{"compound": "otherwise H-covered Si(001)-2×1", "system": "band of the rock of CH3 bonded to Ge (2 modes per cell) at the reacting site after the step SiH3CH3(g) → SiH3* + CH3* (at the two atoms of one dimer (bare Ge and bare Ge)), 2.4 nm² cell", "method": "rev-vdW-DF2", "remark": "not checked against measurements; the product may have lower forms", "infrared band strength per cell for out-of-plane polarisation [km/mol]": 0.3}
{"compound": "β-Si3N4(0001) with 6.0 NH2 and 6.0 NH per nm²", "system": "band of the antisymmetric N-C stretch of CH3 bonded to N (mixed with the skeletal bend at Si bonded to two C and two N; one mode per cell) at the reacting site after the step N-H* + SiMe2(NMe2)2 → N-SiMe2(NMe2)* + HNMe2, 1.5 nm² cell", "method": "DFT-PBEsol", "remark": "not checked against measurements; the product may have lower forms", "infrared band strength per cell for out-of-plane polarisation [km/mol]": 3.0}
{"compound": "α-cristobalite SiO2(101) with 4.9 Si-CH3 per nm²", "system": "band of the Si-C stretch of CH3 bonded to Si (mixed with the motion of the slab's own bonds; 8 modes per cell), simulation cell of 1.6 nm²", "method": "DFT-PBEsol", "remark": "not checked against measurements; less sure, as it couples to atoms that were held", "infrared band strength per cell for out-of-plane polarisation [km/mol]": 40}
{"compound": "hydroxylated α-Al2O3(0001), with 15.3 bridging OH per nm²", "system": "band of the O-H stretch of hydrogen-bonded OH bonded to two Al and Mo (the lower in wavenumber of 2 such; one mode per cell) at the reacting site after the step O-H* + MoOCl4 → O-MoOCl3* + HCl, 1.4 nm² cell", "method": "DFT-PBEsol", "remark": "not checked against measurements; the product may have lower forms; rough, from few k-points", "IR intensity per cell summed over both in-plane directions [km/mol]": 910}
{"compound": "hydrogen-terminated germanium (100)-(2×1) with one hydrogen atom at each end of every dimer", "system": "band of the skeletal bend at N bonded to two C and Ge (mixed with the Ge-N stretch of N bonded to two C and Ge; skeletal bend at Ge bonded to three Ge and N; one mode per cell) at the reacting site after the step Ge-H* + SiMe3(NMe2) → Ge-NMe2* + SiHMe3, simulation cell of 1.3 nm²", "method": "r²SCAN+rVV10", "remark": "not checked against measurements; this method's intensities are noisy on Si and Ge, and weak ones by twofold or more; the product may have lower forms", "infrared band strength per cell for out-of-plane polarisation [km/mol]": 2.8}